Calculated properties

- Ru(0001) (clean) vs. a-SiO2 (4.1 OH nm⁻²), initial uptake of tricarbonyl(2,3-dimethylbutadiene)ruthenium after the inhibitor (dimethylamino)trimethylsilane (100 Pa; a full layer wherever it stays), gas-phase precursor at a pressure of 10 Pa: transition-state theory on r2SCAN+rVV10 (no better than guessing on published processes) (remark: this method missed its lab check on sticking probabilities; first steps on ideal surfaces, not a film's selectivity; one patch of a glass that a learned potential made; the slab has a lower form; this approach missed its lab check on selectivity; uptake on Ru(0001) is rough; uptake on SiO2 is rough) log10 of the relative uptake rate on Ru(0001) versus SiO2 at 150 °C 30.5, log10 of the relative uptake rate on Ru(0001) versus SiO2 at 250 °C 24.8